Computed values

| Compound | Symmetry | System | Method | Remark | Result | measured |
|---|---|---|---|---|---|---|
| GaFe6Mn | P-6m2 | - | DFT-r2SCAN | - | electronic density of states near the Fermi level (within about 0.4 eV) 0.669 states/eV per atom; electron spin polarization in an energy window around EF -50.67 %; maximum local spin moment 3.825 Bohr magnetons | - |
| Ba2Se3 | I41md | (110) surface plane, 8.6 Å film | PET-MAD-S 1.6+D3(BJ) (machine-learned potential) | - | surface formation energy 0.54 J/m² | - |
| AlTi4N2O | Amm2 | - | HSEsol | - | calculated Eg 0.00 eV | - |
| ordered Mg0.4Cd0.6Se0.2Te0.8 | R3m | - | TASK | - | harmonic average of the effective mass of holes over crystal directions 0.413 m₀ | - |
| V2Ti | Fd-3m | point defect Vac_V×, 24-atom cell | r2SCAN+rVV10 | - | electronic density of states near the Fermi level (within about 0.4 eV) 1.510 states/eV per atom | - |
| AlAuSe2 | I-42d | - | WC | doubtful: it includes the strain energy of another functional's geometry | ΔEf -0.45 eV/atom | - |
| CuPd6Nb | P4/mmm | point defect V_Pd× (next to 4 Nb and 8 Pd), 32-atom cell | HSE03 | - | electronic density of states near the Fermi level (within about 0.4 eV) 0.514 states/eV per atom | - |
| SnS | Cmc21 | - | r2SCAN+rVV10 | - | calculated minimum direct band gap 1.357 eV | SnS (orthorhombic, Pnma): smallest direct gap = 1.3 eV (approximate) |